With GGA-PBEsol, we obtain for orthorhombic MgY₂Ni₂ [Immm] (P = 1.5 GPa) a DOS near EF (about ±0.2 eV) of 0.759 states/eV per atom.

With r2SCAN+SOC, we obtain for tetragonal Ta₃TiRh₂ [P4mm] a DOS near EF (about ±0.2 eV) of 0.803 states/eV per atom.